[r2SCAN+U] lithium manganese titanium oxide (LiMnTiO₄) (P3₁21, no. 152), element: Li: theoretical band gap with all the Li removed = 2.11 eV